DFT results

## a free-standing (101) film of 4 cation layers cut from polar orthorhombic (Pca21) ZrO2, polar axis c, 1×2 cell, with 1 × (O²⁻ added on the positive face and O²⁻ taken off on the negative face) per 74 Å² cell
HSE06 on r²SCAN+rVV10 geometries results
remark: not checked against measurements; it may have no barrier to the lower form; only metastable
E_surf (mean of both faces): 1.58 J m⁻²
total energy relative to the bulk m-phase (P21/c): 979.1 meV per cation
reaction energy per pair of charges placed on the surfaces, relative to the clean slab (negative if favourable): -0.314 eV
E_vac at the face with positive polarisation charge referenced to E_vac at the face with negative polarisation charge: -0.05 eV
change in ionization potential relative to the bare film (from the bulk VBM, averaged over both surfaces): 0.54 eV